Task: estimate the HSE06+D3(BJ) result for the oxygen-vacancy–hydrogen complex near the interface of amorphous-Al<sub>2</sub>O<sub>3</sub>-capped monolayer MoS<sub>2</sub> (in the amorphous Al<sub>2</sub>O<sub>3</sub>, 1.5 Å away from interface 1) (remark: one site in one model; includes a wider rearrangement of the stack; a lower structure may be missing; not checked against measurements).
Answer: binding energy (positive if bound) relative to interstitial H 6.5 Å into the amorphous Al2O3 (Fermi level at the CBM of monolayer MoS2) 0.47 eV

Q: What does r2SCAN on r2SCAN+rVV10 geometries give for a C atom (in C2H6N; bonded to 3 H and N; C-N 1.44 Å; one of 3 alike) of the adsorbed product of the step Hf(NMe2)3* → Hf(NMe2)2* + NMe2* (earlier: Hf(NMe2)4 dissociates at its bond to NMe2) on bare m-ZrO<sub>2</sub>(-111) surface (coverage = 0.75/nm2) (remark: the product may have lower forms)?
A: The C Bader charge (ground state) is 0.41 e, the Q<sub>Bader</sub> of C (final state, incl. core-hole charge) is -0.72 e, the adsorbate Bader electron gain in the core-hole state (overstates charge transfer) is 0.22 and the initial-state C 1s CLS range over like atoms (max − min) is 0.74 eV.

Q: What does RPBE on rescaled rev-vdW-DF2 geometries give for Ni in place of one Ti atom 5.1 Å below the Si/Ti-terminated TiSi(210) surface (axes b < c < a) (remark: the same calculation in rev-vdW-DF2 missed its lab check on pure metals)?
A: The ΔE<sub>subst</sub> with ferromagnetic Ni(s) as source and Ti(s) as sink is 2.06 eV.

Q: What does ωB97M-V/SMD//B3LYP-D4 give for the transition state in the aqueous cleavage of the Ge-Ge bond of Ge(GeH3)(OH)2-GeH3 (a cluster model of germanium) by water (1 further explicit water, in pure water, direct path with no adduct; at this point: Ge-O forms, Ge-Ge breaks and H transfer)?
A: The Wiberg bond index of the Ge–Ge bond to the leaving group is 0.20, the IAO-derived charge of the germanium center is 1.27 e, the IAO charge q(Ge) of the leaving atom is -0.36 e and the bond order (Wiberg) of the nascent Ge–O bond is 0.49.

Task: estimate the ωB97X-D3(BJ) result for the gas-phase proton-transfer ligand exchange between Si(CH<sub>3</sub>)<sub>3</sub>(N(CH<sub>3</sub>)<sub>2</sub>) and CH<sub>3</sub>CH<sub>2</sub>OH forming Si(CH<sub>3</sub>)<sub>3</sub>(OCH<sub>2</sub>CH<sub>3</sub>) + HN(CH<sub>3</sub>)<sub>2</sub>.
Answer: activation entropy at 298 K and 1 bar relative to the separated reactants on the singlet surface -190.5 J/(mol K) and ZPE contribution to ΔH‡ relative to the separated reactants on the singlet surface 1.0 kJ/mol

Q: What does r2SCAN on r2SCAN+rVV10 geometries give for an O atom (in ClH2NOV; bonded to V; accepting 2 H bonds from O) of the adsorbed product of the step O-VOCl2* + NH3 → O-VOCl(NH2)* + HCl (earlier: VOCl3 binds at O-H and loses Cl as HCl) on low-cristobalite SiO<sub>2</sub> (101) facet terminated by single silanols at 4.9/nm² (coverage = 0.61/nm2) (remark: the product may have lower forms)?
A: The O Bader charge (ground state) is -0.84 e, the Q<sub>Bader</sub> of O (final state, incl. core-hole charge) is -0.53 e and the adsorbate Bader electron gain in the core-hole state (overstates charge transfer) is 0.26.

Q: What does HSE06 give for N on the O site in ZrHfO<sub>4</sub> in Pc (O site, CN = 2 Hf + 2 Zr, ⟨d⟩ = 2.19 Å, M = 0 μB (q = +5) and 1 μB (q = +4), metastable geometry for q = +5) (remark: it has rearranged away from the named sites; one charge is never the lowest (negative U); an unsure charge correction; a lower structure may be missing; such energies were too low in their lab check)?
A: The E<sub>em</sub> for electron capture at q = +5 (vertical, if radiative) is 3.83 eV.

Q: What does ωB97X-D3(BJ) give for the vapor-phase conversion of WHCl<sub>5</sub> and AlH<sub>3</sub> into WH<sub>2</sub>Cl<sub>4</sub> and AlH<sub>2</sub>Cl by exchange of ligands?
A: The 298 K reaction entropy at 1 bar is 14.4 J/(mol K) and the zero-point vibrational energy contribution to the heat of reaction is 6.0 kJ/mol.

Q: What does optB88-vdW//rev-vdW-DF2 give for the reaction SiH2I2* → SiH2I* + I* on Si-terminated C54-TiSi2(111) precovered with 3.9 (Cp) per nm² (simulation cell of 1.82 nm² in the surface plane) (remark: the same calculation in rev-vdW-DF2 missed its lab check on clean surfaces' barriers; the surface itself rearranges; the layer has a lower arrangement that the search missed; the barrier may be far too high, as the top wasn't joined to the reactant; no saddle, as the path falls straight to the products)?
A: The proposed-path peak energy vs. separately adsorbed products is 0.94 eV.

Task: estimate the RPBE//r2SCAN+rVV10 result for the reaction Zr(NH2)2* + F* + NH3(g) → Zr(NH2)3* + HF(g) at the added Zr atom (originally bonded to 6 F) on β-ZrF4(100) with one added ZrF4 unit (1.54 nm² cell) (remark: not checked against measurements; a state may be metastable).
Answer: energy of reaction for ligand uptake 0.95 eV

Q: What does HSE06 give for interstitial hydrogen near the HfSiO<sub>4</sub>/Si(001) heterointerface (3.7 Å deep in the Si from interface 1, upper Si(001) surface facing HfSiO<sub>4</sub>, bonds to 2 Si at charge +1 vs. 1 Si at charge -1) (remark: one site in one model; its depth differs with its charge; this method missed its lab check)?
A: The effective electron correlation energy, U_eff, of the defect in charge state 0 is -0.72 eV.

Q: What does optB88-vdW//rev-vdW-DF2 give for N<sub>2</sub> adsorbed on the Ir(111) surface precovered with 9.7 × 10^14 O atoms/cm² (simulation cell of 1.03 nm² in the surface plane) (remark: the same calculation in rev-vdW-DF2 missed its lab check on clean surfaces; the search may have missed a lower arrangement of the layer; it binds differently on the clean surface)?
A: The shift in adsorption energy vs. the clean surface (positive if weaker) is 0.41 eV.

Task: estimate the RPBE//r2SCAN+rVV10 result for the reaction O-H* + SiMe3(OMe) → O-SiMe3* + MeOH (first ligand exchange) on OH-terminated α-Al<sub>2</sub>O<sub>3</sub>(0001) with a bridging-OH coverage of 15.3 per nm² (1.37 nm² slab cell) (remark: r2SCAN+rVV10 missed its lab check on barriers).
Answer: activation energy of the reverse step, largest rise from a minimum to a saddle 0.06 eV

Task: estimate the HSE06 ΔSCF result for an As atom (bonded to 1 S at 2.39 Å, 1 Ga at 2.60 Å and 1 In at 2.69 Å; bonded to the added S; 0.9 Å into the In0.5Ga0.5As from the interface) at an As dangling bond (backed by one As, one Ga and one In) with S in place of the As (charge 0; 1.3 Å into the In0.5Ga0.5As from the interface) in a stack of Al2O3 on As-terminated In0.5Ga0.5As(001) (remark: atoms' shifts narrowly missed their lab check; one small model of the interface; the alloy is an ordered stand-in).
Answer: change in the same atom's As 3d binding energy on introducing the defect 0.38 eV

Task: estimate the rev-vdW-DF2 result for CH<sub>2</sub>CCHCC adsorbed on Al/Cu-terminated η2-CuAl(001) (axes b < c < a) (remark: this method missed its lab check).
Answer: reaction energy of formation from gaseous CH<sub>4</sub> and gaseous H<sub>2</sub> 6.68 eV

Q: What does PBEsol ΔSCF on r2SCAN+rVV10 geometries give for an O atom (bonded to S, and to Si of the surface; one of 2 alike) of intact adsorbed SO2 on bare NiSi(010), in the setting Pnma, whose b is the shortest axis (coverage 0.89 per nm²) (remark: its lab check passed, but had no case like this; the thin slab distorts; the surface is metastable, as it has a lower form)?
A: The binding energy of the O 1s photoemission line (zero at the Fermi level, calibrated using one measured line) is 531.70 eV.